Calculated properties

- cluster of 6 Au atoms on adsorbate-free Si(100) in the p(2×2) buckled-dimer reconstruction, lowest-energy geometry found, no chemical reaction with the support: PBEsol (remark: the same calculation in r2SCAN+rVV10 missed its lab check; a larger cell may hold a lower, longer shape; rests on an intact structure that is metastable against reacting with the surface) energy per atom relative to the bulk metal -0.05 eV, average binding energy per atom of the supported cluster, free-atom reference (positive = bound) 3.79 eV, energy to split into supported clusters of 4 and 2 atoms 0.65 eV, energy to split into supported clusters of 3 and 3 atoms 1.10 eV
- the reaction NH3* → NH2* + H* on Si-terminated MnP-type RhSi(011) (axes b < a < c): optB88-vdW//rev-vdW-DF2 (remark: not checked against measurements) ΔE_rxn (species adsorbed separately) -0.13 eV